First-principles data

| formula | case | functional | remark | result |
|---|---|---|---|---|
| bare (100) face of TiN | reaction [C4H9S]* + WCl5 → Cl* + [C4H9S]WCl4 at a full inhibitor layer of butanethiol (bound by BuSH → C4H9S* + ½ H2; 5.6 per nm²), supercell area 1.78 nm², p_gas = 10 Pa | transition-state theory on rev-vdW-DF2//r2SCAN+rVV10 | not checked against measurements; from a constrained structure, not a true saddle; in the adsorbed product the ligand only bridges to the surface; other bonds change too; the reference layer relaxed to a lower form; the top is only an upper limit; the top may be a constrained point on the way into the layer; with estimated vibrations | log10 of the reverse rate constant in s⁻¹ (400 °C) 1.8 |
| amorphous HfO2 with 6.7 OH/nm² | reaction O-H* + Hf(OiPr)4 → O-Hf(OiPr)3* + iPrOH (Hf(OiPr)4 = tetraisopropoxohafnium) at a full inhibitor layer of (dimethylamino)trimethylsilane (bound by SiMe3(NMe2) + H* → SiC3H9* + C2H7N; 2.5 per nm²), supercell area 1.19 nm², p_gas = 10 Pa | transition-state theory on r2SCAN+rVV10 | not checked against measurements; a surface atom is drawn up, over an unknown barrier; from a constrained structure, not a true saddle; one patch of a glass that a learned potential made; the top may be a constrained point on the way into the layer; with estimated vibrations | log10 of the reverse rate constant in s⁻¹ (250 °C) 9.8; log10 of the reaction probability per collision (250 °C) -11.2 |